Computed values

Formula	Symmetry	Method	Net moment [μB per atom]
CoPdPtNi	Pm	rVV10	0.81